Formula & Space group & System & Functional & Total magnetic moment change ΔM upon vacancy formation [μ_B] \\
\hline
Y2CoOs3Si4 & P-4m2 & neutral Y vacancy & DFT-r2SCAN & 0.00 \\